1. amorphous phase of InGaZnO₄ (3 K/ps quench), O atom (bonded to 3 In and 1 Ga at 1.82 to 2.43 Å), quenched sample no. 4, free of defects: LAK on r2SCAN geometries (remark: such values missed their lab check; a learned potential made the glass) C_Q (e²qQ/h) of ¹⁷O 4.04 MHz